First-principles data

Within HSE06, interstitial H in amorphous InGaZnO4 of low density (5.53 g/cm³) (168-atom sample no. 7, Fermi level at the conduction band minimum, against ½H2) (remark: a learned potential made the glass; not checked against measurements; includes a lasting rearrangement of the glass) is found to have an energy of formation at the most favourable site as a hydroxyl group with two neighbouring trapped electrons (charge -1) of -0.51 eV.
V_O defect in amorphous In-Ga oxide, In/Ga = 1/1 (180-atom sample no. 2, Fermi level at the conduction band minimum, against ½O2) was studied in r2SCAN (remark: a learned potential made the glass; not checked against measurements), where its formation energy of the energetically most favourable site, charge 0 equals 2.75 eV.